Calculated properties

At the derived from HSE06, and from the study of self-trapping (r2SCAN, with the carrier's self-interaction removed), with any spin-orbit correction level, Ba3SrNb2O9 (space group P-3m1) shows a calculated energy gap, corrected for any spin-orbit coupling, minus the depth of the self-trapped electron state below the CBM of 3.51 eV.